First-principles data

An ordered monolayer of the alkyne C12H5F17 (C-H* + R-C≡CH → C-CH=CHR*, R = 1H,1H,2H,2H-perfluorodecyl) on diamond(111), with one H on each top C atom (2.61 molecules per nm², 1 per cell) was studied in optB88-vdW on rev-vdW-DF2 geometries (remark: this kind of calculation missed its lab check; such changes were mostly too negative), where its change in work function on coating (the step in the vacuum level, with no band bending) equals 0.19 eV.
Within HSE06 on r2SCAN geometries, an O atom (bonded to 3 Ga at 1.83 to 2.00 Å) in In-Ga-Zn oxide (amorphous, 1:3:2 metal atomic ratio) (defect-free, melt-quenched sample 6) (remark: such values missed their lab check; a learned potential made the glass) is found to have a quadrupole coupling C_Q of ¹⁷O of 3.98 MHz.
TaCl5* + Si* → TaCl4* + SiCl* on Si-terminated TaSi2(10-12) with a Si precoverage of 11.8 per nm² (simulation cell of 1.53 nm² in the surface plane) was studied in harmonic transition-state theory on optB88-vdW//rev-vdW-DF2 (remark: the same calculation in rev-vdW-DF2 missed its lab check on clean surfaces' barriers; a ligand has nearly left the adsorbed molecule; the surface itself rearranges; may be too fast, as any rise to the separated fragments isn't counted), where its log10 of the forward rate constant in s⁻¹ (200 °C, per site at unit coverages) equals 5.7, its log10 of the forward rate constant in s⁻¹ (300 °C, per site at unit coverages) equals 6.9 and its log10 of the forward rate constant in s⁻¹ (400 °C, per site at unit coverages) equals 7.8.
ClF3 on CH3-terminated Si(111), all top-layer Si dangling bonds capped by CH3 (coverage 0.87 per nm², reacted: split into FCl (unbound), CH3F (with CH3 from the surface, unbound) and F (on Si), 2 Cl-F bonds opened) was studied in ωB97M-V//r2SCAN+rVV10 (remark: not checked against measurements), where its reactive adsorption energy from the gas (negative if exothermic) equals -5.01 eV.
the reaction of adsorbed 1,5-cyclooctadiene with adsorbed O to give cyclo[CCH2CH2CHCHCH2CH2CH]* and OH* on Ir(100) (cod: 1,5-cyclooctadiene) was studied in optB88-vdW//rev-vdW-DF2 (remark: the same calculation in rev-vdW-DF2 missed its lab check), where its activation barrier from the separately adsorbed reactants equals 0.81 eV.
Within r2SCAN+rVV10, the band of the Pt-O stretch of O bonded to Mo and Pt (mixed with the skeletal bend at Mo bonded to Cl, two O and three Pt; one mode per cell) at the reacting site after the step MoO2Cl2 → MoO2Cl* + Cl* on bare Pt(111) (1.1 nm² cell) (remark: not checked against measurements; the product may have lower forms) is found to have an infrared intensity (per cell, field normal to the surface) of 8.1 km/mol.
Within r2SCAN with HSE06 band edges, a F_P center in ordered In0.25Al0.75P (P-43m, #215) (ordered compound, μi set to the pure elements) (remark: not checked against measurements) is found to have a formation energy with Fermi level in mid gap of -1.52 eV and a most stable charge with Fermi level in mid gap of 0.00 e.
Within HSE06 on r2SCAN geometries, an O atom (bonded to 1 Ga and 3 Zn at 1.87 to 2.08 Å) in amorphous gallium zinc oxide with an atomic Ga:Zn ratio of 1:1 (defect-free, melt-quenched sample 8) (remark: such values missed their lab check; a learned potential made the glass) is found to have a quadrupole coupling C_Q of ¹⁷O of -2.02 MHz.